Computed values

a (010)-oriented AlVO4 surface (Cmcm) was studied in r²SCAN, where its surface energy γ equals 0.7 J/m².

The (001) face of UO2(SO4) (P21/c) was studied in r²SCAN+rVV10, where its surface energy γ equals 0.6 J/m².